cubic zinc gallate (110) on orthorhombic ScAlN2(010) [wurtzite (10-10)] | r2SCAN+rVV10 with HSE06 band edges | Ev(ZnGa2O4) - Ev(ScAlN2): -1.81 eV | Ec(ZnGa2O4) - Ec(ScAlN2): -1.60 eV